| crystal | case | theory | result |
|---|---|---|---|
| clean Si(001)-2×1 | reaction AlCl3(g) → AlCl2* + Cl* (dissociative adsorption; the two halves go to the two atoms of one dimer) at whichever two nearby dimer atoms give the lowest path (bare Si and bare Si), 2.36 nm² cell | r2SCAN+rVV10 | ZPE contribution to the adsorption energy of the intact reactant 0.03 eV; zero-point correction to the reaction energy from the separated reactants to the product 0.04 eV |
| hydroxylated monoclinic HfO2(-111), with 2.3 terminal OH and 2.3 bridging OH per nm² | reaction O-H* + GeCl4 → O-GeCl3* + HCl (first ligand exchange), 1.31 nm² cell | r2SCAN+rVV10 | ZPE contribution to the adsorption energy of the intact reactant 0.04 eV |